With DFT-r2SCAN, we obtain for Ag₂PdP₂O₇ (space group No. 15) a hole mass (at 10° from the normal to the ab plane) of 1.8 m_e, a hole mass (at 10° from a) of 3.2 m_e and a hole mass (along b) of 3.5 m_e. Calculations on Ca₂Zn₂Sn₃ (space group No. 63) with DFT-r2SCAN yield a resistivity times mean free path along worst axis of 58.9 ×10⁻¹⁶ Ω m². Calculations on SrNiSiN (space group No. 129) with DFT-r2SCAN yield a formation energy of -0.91 eV/atom. With r2SCAN+U, we obtain for Ba₂AlUO₆ (space group No. 225) a nearest neighbours (Al–O) of 1.96 Å, a nearest neighbours (U–O) of 2.16 Å and a nearest neighbours (Ba–O) of 2.91 Å. With DFT-r2SCAN, we obtain for LaNi₄P₃ (space group No. 123) an electrons per atom (filled shells, P 3p) of 3.8 and a band centre from the Fermi level (filled shells, P 3p) of -4.66 eV. Calculations on La₂NbRh₃As₄ (space group No. 115) with DFT-r2SCAN yield a theoretical band gap of 0.00 eV. Calculations on Ti2Rh6H (space group Fm-3m) with DFT-r2SCAN yield a plasma frequency of 5.66 eV, a rms Fermi velocity of 5.55 ×10⁵ m/s and a resistivity times mean free path of 8.98 ×10⁻¹⁶ Ω m². Calculations on Cs2Tl2IrO4 (space group C2/m) with r2SCAN+rVV10 yield an electron mass (along b) of 7.5 m_e, an electron mass (at 10° from the normal to the ab plane) of 8.7 m_e and an electron mass (at 10° from a) of 22 m_e. Calculations on CaFe₄Si₆ (space group No. 121) with DFT-HSE06 yield a theoretical least direct gap of 0.24 eV. Calculations on Pd₃Al (space group No. 140) with DFT-r2SCAN (remark: metallic, and in good metals electrons carry most of the heat) yield a bulk over shear modulus of 3.55, a longitudinal sound speed of 4.94 km/s, a transverse sound speed of 2.23 km/s, a mean sound speed of 2.52 km/s, a Debye temperature of 307 K and a minimum lattice thermal conductivity of 0.88 W/(m K). Calculations on Ca₃Zn₃Ga₂ (space group No. 63) with DFT-r2SCAN yield a wavelength (dip in reflectance) of 410 nm and a reflectance (dip in reflectance) of 48 %. Calculations on C₆H₄Cl₂MnN₂ (space group No. 14) with r2SCAN+rVV10 yield a field gradient Vzz (Mn) of -1.63 ×10²¹ V/m², a field gradient's asymmetry (Mn) of 0.58, a quadrupole coupling size (Mn) of 13.0 MHz and a highest NQR line (Mn) of 3.69 MHz.